Simulation summary

Q: What does transition-state theory on ωB97M-V//r2SCAN+rVV10 give for the reaction O-H* + Ru(EtCp)(dmpd) → O-Ru(EtCp)* + Hdmpd (Ru(EtCp)(dmpd) = (2,4-dimethylpentadienyl)(ethylcyclopentadienyl)ruthenium) at a full inhibitor layer of acetic acid (bound by AcOH + OH* → C2H3O2* + H2O; 3.4 per nm²), less one molecule per cell, on non-crystalline SiO2 with 4.1 surface OH groups per square nanometer (1.45 nm² slab cell, gas phase at 10 Pa) (remark: not checked against measurements; one patch of a glass that a learned potential made; the slab has a lower form; with estimated vibrations)?
A: The Ea(from adsorbed state, 250 °C) in the Arrhenius rate law is 1.54 eV, the base-10 logarithm of the unimolecular rate constant from the adsorbed state in s⁻¹ at 250 °C is -1.2, the lg(k_rev/s⁻¹), T = 250 °C is 3.4, the Arrhenius activation energy for desorption of the gaseous product at 250 °C is 1.26 eV, the log10 k_des (k_des in s⁻¹) for the gaseous product at 250 °C is 7.5 and the log10 γ (γ = reaction probability per collision) at 250 °C is -12.7.